Simulation summary

PuBi (plutonium bismuthide) in Fm-3m, #225, (110) surface, slab thickness = 8.9 Å by PBEsol+SOC (remark: not the ground state) -> electron work function 3.74 eV
ScCr2Ga4 in I4/mmm, (101) surface, 3.9 Å film by r2SCAN+rVV10 (remark: doubtful: the cell's symmetry or starting geometry may have kept it from a lower structure) -> electron work function 4.61 eV